bare Al(111) surface, surface Al atom (bonded to 9 Al, and to O of the adsorbate; 0.3 Å above the adsorbate-free surface's top heavy atom) beside intact adsorbed iPrOH, areal coverage of 0.91 per square nanometer / r2SCAN+rVV10 / shortest bond length Al-Al 2.83 Å / longest bond length Al-Al 3.01 Å / bond length Al-O (to the adsorbate) 2.00 Å